Calculated properties

Crystal, System, Theory, Remark, "ICOHP_avg,before of retained Ag–Ag back bonds for surface Ag that ends up bonded to 2 added O [eV]", "avg. ICOHP (Ag–Ag back bonds, intact), after modification, surface Ag bound to 2 added O [eV]"
"O adsorbed on clean Ag(111), coverage 20.8 nm⁻²", 0.86 nm² cell, r²SCAN+rVV10, "a rebuilt layer, which a real surface needn't reach; from a provisional projection; the slab may be too thin", -0.60, -0.35